DFT results

MoSi2 (I4/mmm, No. 139), V_Si–P complex, P next to 5 Mo and 9 Si by r2SCAN => minimum P-Mo distance 2.55 Å, minimum P-Si distance 2.59 Å, distance from P to the nearest ideal Si lattice site (vacant) 0.04 Å